Calculated properties

Crystal	Space group	Case	Functional	Remark	Result
La2Si2O7 glass	-	reaction La-O + H2S → La-SH + H-O of one molecule with one La-O bond, at one 2.64 Å bond picked for a low transition state and for a low product, with the attacked La bonded to 9 O, and the leaving O to 3 La at angles of 95° and 138° to the bond	PBE0-D3(BJ) on r2SCAN+rVV10 geometries	barely checked against measurements; a learned potential made the glass; other bonds change too; probably about 0.2 eV too low, to judge by coupled cluster on molecules; the search is unsure in glasses with a metal; the attacked bond doesn't fully break	E(TS) − E(free molecule) − E(empty glass) -0.53 eV; Ea (from the molecule's lowest state next to the bond) 0.20 eV
short-circuited metal-insulator-metal stack (metal: Pt(111), insulator: wurtzite AlN(0001))	-	8 cation planes thick, fcc Pt strained to fit the film, abrupt single-domain model, with 1/3 H added for each outermost cation at its top interface, polarized toward the top interface, at the interface that the polarization points away from	r2SCAN+rVV10	not checked against measurements; an electrode reconstructed	interface distance d from the film's terminal cations to the electrode's first atomic layer 2.64 Å; buckling of the first electrode layer 0.33 Å; net Bader charge on the half of the electrode adjacent to the interface 1.26 e/nm²; mean Bader charge on the outermost nitrogen atoms of the film -1.94 e; maximum height of the film's N atoms above its outermost cation plane 0.53 Å
monoclinic O2Zr	-	Si_Zr-N_O associate, charge -1, at a 4-fold site of O, C1 symmetry	DFT-r2SCAN	-	average Si–O bond length over 3 bonds to the defect Si 1.672 Å; length of the defect's N-Si bond 1.756 Å; net integrated spin magnetization 0 Bohr magnetons
amorphous mixed oxide of indium, gallium and zinc in the atomic proportions 3:1:1	-	In atom (bonded to 5 O; 3.36 Å from the defect) at an O vacancy (charge +2; the missing O was bonded to 2 In and 1 Ga; nearest metals Ga at 1.8 Å, In at 2.0 Å, In at 2.5 Å, In at 3.4 Å and Zn at 3.5 Å)	DFT-r2SCAN	such values missed their lab check, which had only other elements; a learned potential made the glass; includes a lasting rearrangement of the glass	¹¹⁵In quadrupolar coupling constant C_Q -136 MHz; electric field gradient asymmetry parameter 0.83
gas-phase ion-pair formation e⁻ + NbCl4(OSiMe3) → NbCl3(OSiMe3)⁺ + Cl⁻ + e⁻	-	-	r2SCAN-D4//ωB97X-D3(BJ)	not checked against measurements	thermochemical onset at 0 K 6.42 eV
[Ge(C9H6NO)(OH)5]²⁻(aq)	-	octahedral, singlet, ligand bound by 1 phenolic O; ligand, in any protonation state: 8-hydroxyquinolinate	ωB97M-V/SMD//B3LYP-D4 with no outer waters	-	Ge–O (ligand phenolic) Wiberg bond order 0.41; lowest Wiberg index between germanium and a hydroxo ligand 0.55; largest Ge–hydroxide Wiberg bond order 0.59
amorphous mixed oxide of indium, gallium and zinc in the atomic proportions 1:1:4	-	Ga atom (bonded to 4 O; 3.76 Å from the defect) at an O vacancy holding one H (charge -1; as H on metal; the missing O was bonded to 1 Ga and 2 Zn; nearest metals Zn at 1.4 Å, Ga at 1.8 Å, Zn at 2.0 Å, Zn at 3.4 Å and In at 3.6 Å)	HSE06 on r2SCAN geometries	such values missed their lab check; a learned potential made the glass; it may ionize in a larger cell; metals trap two of the electrons, and in HSE06 such forms are almost never as stable as charge +1	gallium-71 quadrupolar coupling C_Q 13.3 MHz
Si42C10O64 model of amorphous silicon oxycarbide containing 9 at.% carbon and no hydrogen	-	reaction Si-C + CH3OH → Si-OCH3 + H-C of one molecule with one Si-C bond, at one 2.05 Å bond picked for a low transition state, with the attacked Si bonded to 2 O and 2 C, and the leaving C to 4 Si at angles of 100°, 101° and 113° to the bond	PBE0-D3(BJ) on r2SCAN+rVV10 geometries	not checked against measurements; the glass is a bond-switching model	encounter complex energy relative to the infinitely separated molecule and glass -0.51 eV
gas-phase silylation Cu(dmap)2 + SiHCl3 → Cu(SiCl3)(dmap) + Hdmap	-	Hdmap: 1-dimethylamino-2-propanol, dmap: 1-dimethylamino-2-propoxide	ωB97M-V//ωB97X-D3(BJ)	not checked against measurements	transition-state enthalpy (298 K, doublet, step 2 of 2) relative to infinitely separated reactants 21.6 kJ/mol
gas-phase oxidative addition of H2S to Ru(CO)4 to form RuH(SH)(CO)4	-	-	ωB97X-D3(BJ)	-	entropy change from separated reactants to the transition state on the singlet potential energy surface at 298 K and 1 bar -149.2 J/(mol K); ZPE(TS) − ΣZPE(isolated reactants) for the singlet path 1.9 kJ/mol
hydroxylated hexagonal La2O3(0001) surface at a coverage of 10.0 OH nm⁻²	-	O atom (bonded to H and C, and to La of the surface; donating an H bond to O) of intact adsorbed HCOOH, coverage 0.83 per nm²	HSE06 ΔSCF on r2SCAN+rVV10 geometries	its lab check passed, but had no case like this; one of several forms of this termination; the surface is metastable, as it has a lower form; at best metastable, as a reacted form is lower; a bond of the surface opens; a little less sure, as it converged slowly	binding energy Eb of the oxygen 1s level with respect to the vacuum level of the surface without adsorbates (calibrated to one measured line) 535.99 eV
C substituting for O together with added H near the amorphous SiO2/amorphous InGaZnO4 interface (structural model 2)	-	3.7 Å into the amorphous InGaZnO4 from interface 1	DFT-HSE06	one site in one model; this method missed its lab check	C-13 A_iso for the atom with the most unpaired spin in the +2 charge state 44.0 MHz
V_N + F near the Al2SiO5/GaN(0001) interface	-	1.5 Å into the GaN from interface 1, the Ga face, (0001), of GaN against Al2SiO5	HISS	one site in one model; a metastable level in HSE06; its depth differs with its charge; the same calculation in HSE06 missed its lab check	(+1/0) charge transition level above the VBM of GaN 2.26 eV
InGaZnO4 in the amorphous phase	-	Zn atom (bonded to 5 O; 2.86 Å from the defect) at an O vacancy with one H 2.7 Å away (charge -1; as H on metal; the missing O was bonded to 1 In and 2 Zn; the metals nearest to the vacant site are Zn at 1.2 Å, Zn at 1.8 Å, In at 2.3 Å, Ga at 2.9 Å and Ga at 2.9 Å)	DFT-r2SCAN	such values missed their lab check; a learned potential made the glass; metals trap two of the electrons, and in HSE06 such forms are almost never as stable as charge +1	⁶⁷Zn quadrupole coupling C_Q (eQV_zz/h) -14.1 MHz; electric field gradient asymmetry parameter 0.80
ordered GeSe0.75S0.25	P-1	Pd_Ge, an ordered alloy, on the 2i site with 1 S + 2 Se neighbours at a mean 2.53 Å, with the pure elements as reservoirs	r2SCAN+rVV10 with HSE06 band edges	not checked against measurements	defect formation energy at mid-gap 0.48 eV; favoured charge state with the Fermi energy at the middle of the band gap -2 e
Si on Ga's site with added H near the interface of Al2O3 on Al0.25Ga0.75N(0001)	-	3.4 Å into the Al0.25Ga0.75N from interface 1, the Ga face, (0001), of Al0.25Ga0.75N against Al2O3	DFT-HSE06	one site in one model; the passivant doesn't stay bonded at the defect; this method missed its lab check	(+2/0) charge transition level above the VBM of Al0.25Ga0.75N 2.63 eV
AsH3(ads) on bare β-phase Si3N4(0001)	-	coverage 0.67 per nm², intact	RPBE-D3//r2SCAN+rVV10	not checked against measurements; the surface is metastable, as it has a lower form; at best metastable, as a reacted form is lower in r2SCAN+rVV10	adsorption energy, negative when adsorption is favourable -1.36 eV
GaN	P6_3mc	N recoil, wurtzite structure, bonded to 4 Ga, 192-atom cell at 0 K, kicked along [-1 0.57 0.43 0.55], 33° from pointing at a bonded neighbour, on a line that passes 1.1 Å from the Ga atom 1.6 Å ahead	r2SCAN molecular dynamics	not checked against measurements	TDE for any surviving defect 16.4 eV; displacement threshold energy Ed for creating a Frenkel pair of any atom 16.4 eV
single adatom of Ti at a step of type A (square microfacet) on Pd(111)	-	-	transition-state theory on PBEsol	the same calculation in r2SCAN+rVV10 missed its lab check on barriers; the adatom is metastable, as it's lower once it enters or rearranges the surface; the prefactor is assumed, and may be tenfold off	kex,down per path (T = 25 °C) 1.7e+08 s⁻¹; kex,down per path (T = 100 °C) 1.3e+09 s⁻¹; kex,down per path (T = 250 °C) 1.3e+10 s⁻¹; kex,down per path (T = 400 °C) 4.6e+10 s⁻¹
silver solute at the Σ3[1-10](112) symmetrical tilt grain boundary in body-centered cubic tungsten	-	one solute atom per 0.74 nm²	RPBE	the same calculation in r2SCAN missed its lab check	solute binding energy at the most stable site relative to a substitutional site in bulk W, negative if bound -0.47 eV
a-In-Ga-O (cation ratio In:Ga = 1:2)	-	O atom (bonded to 2 In and 1 Ga; 3.61 Å from the defect) at interstitial H (charge -1; as a hydroxyl; nearest metals In at 2.5 Å, In at 2.5 Å, Ga at 2.5 Å, Ga at 2.6 Å and In at 2.6 Å)	DFT-r2SCAN	not checked against measurements; a learned potential made the glass; metals trap two of the electrons, and in HSE06 such forms are almost never as stable as charge +1; without the cell's charged background, about 0.2 eV higher per unit of positive charge; with the core hole its sign may differ	ΔEB(O 1s, initial state) with respect to the pristine-film O average -0.18 eV; O 1s BE shift (initial state only, same atom, defective minus pristine) -0.01 eV
BN	F-43m	Cr_B, charge -1, spin 2, about Cs symmetry, nucleus: Cr with 4 N at 1.84 to 1.87 Å, part of the defect and with the most spin	PBEsol on HSE06 geometries	-	Voronoi spin population of the atom 2.972 electrons
cubic In3AlAs4	P-43m, #215	substitutional bismuth on the aluminum site, alloy with an ordered atomic arrangement	r2SCAN+rVV10 with HSE06 band edges	-	minimum stable charge q_min 0.00 e
aqueous conversion of [Cd(SO4)2(H2O)4]²⁻ (octahedral, singlet, ligand bound by 2 sulfuryl O) to [Cd(SO4)2(H2O)3]²⁻ (octahedral, singlet, ligand bound by 3 sulfuryl O)	-	balanced by liquid water; ligand, in any protonation state: sulfate	LC-ωPBE-D3(BJ)/SMD//B3LYP-D4 with no outer waters	not checked against measurements	standard Gibbs free energy change at 25 °C 5.4 kJ/mol
amorphous SiO2 with 4.1 OH groups/nm²	-	C atom (in C12H28HfO4; bonded to 3 H and C; one of 8 alike) of reacted Hf(OiPr)4 (split into C9H21HfO3 (on O) and C3H7O (on Si)), coverage 0.34 per nm²	HSE06 ΔSCF on r2SCAN+rVV10 geometries	its lab check passed, but had no case like this; one small patch, and a learned potential made the glass; the surface is metastable, as it has a lower form; other products may be lower	binding energy Eb of the carbon 1s level with respect to the vacuum level of the surface without adsorbates (calibrated to one measured line) 290.07 eV
O4SiZr	I4_1/amd	Cu_i diffusion, path: the lowest for long-range travel along one line, charge +2	DFT-r2SCAN	the supercell may bias an open shell's anisotropy; not checked against measurements	lowest principal value of the elastic dipole difference, saddle point minus orientation-averaged ground state (positive = expansive) -0.4 eV; middle eigenvalue of ΔP = P_saddle − ⟨P_ground state⟩, with ⟨ ⟩ the average over orientations (positive for lattice expansion) 1.4 eV; highest principal value of the activation elastic dipole tensor (saddle point minus orientation-averaged ground state, positive for expansion) 1.8 eV
β-Ga2O3	C2/m	Ca_Ga-Be_Ga associate, in its lowest form at each charge	DFT-r2SCAN	not checked against measurements	transition level ε(0/-) measured from the VBM 0.45 eV; pressure derivative of the (0/-1) level position above the valence-band maximum -15 meV/GPa; shift per unit pressure of the (0/-1) trap depth measured from the conduction band edge, EC − ET 60 meV/GPa
the reaction cyclo[C(CH2CH3)CH2CH2CH2CH2]* → cyclo[C(CH2CH3)CH2CH2CH2CH]* + H* on Rh(100)	-	-	RPBE//rev-vdW-DF2	not checked against measurements	reaction energy at infinite separation of the adsorbed species -0.32 eV
Si(100)-(2×1), with one H on each dimer atom	-	C atom (in C5H12CuNO; bonded to 3 H and N; one of 2 alike) of the adsorbed product of the step Si-H* + Cu(dmap)2 → Si-Cu(dmap)* + Hdmap (dmap = 1-dimethylamino-2-propoxo), coverage 0.85 per nm²	r2SCAN+rVV10	the product may have lower forms	shortest C-H bond distance 1.09 Å; d_max(C–H) 1.10 Å; C–N bond length 1.47 Å; height above the topmost non-hydrogen atom of the adsorbate-free surface 3.0 Å
Ge(110), with one F on each top Ge atom	-	etch step (*Ge)(*GeF)GeF2 + Cl2(g) → (*Ge)GeClF2 + *GeClF (Cl2 breaking the Ge-Ge chain bond; once the site has reacted with 1 F2), 1.36 nm² cell	r2SCAN+rVV10	-	length of the new Ge-Cl bond in the product (shorter of two) 2.11 Å; length of the new Ge-Cl bond in the product (longer of two) 2.12 Å
amorphous mixed oxide of indium, gallium and zinc in the atomic proportions 10:1:1	-	O atom (bonded to 4 In at 2.14 to 2.43 Å), defect-free, quenched sample 6	LAK on r2SCAN geometries	such values missed their lab check; a learned potential made the glass; the sign means little, as η is near 1	C_Q (e²qQ/h) of ¹⁷O -2.90 MHz
bare Cu(111)	-	surface Cu atom (bonded to 9 Cu, and to N of the adsorbate; 0.1 Å above the adsorbate-free surface's top heavy atom; one of 3 alike) beside the adsorbed product of the step NMe2* → NMe* + CH3* (earlier: NMe2 is adsorbed alone), coverage 1.14 per nm²	PBEsol ΔSCF on r2SCAN+rVV10 geometries	its lab check passed, but had no case like this; the product may have lower forms	Cu 2p3/2 core-level binding energy (CLBE, Fermi-level reference, aligned to one measured peak) 932.61 eV; Cu 2p3/2 CLS relative to the substrate component -0.20 eV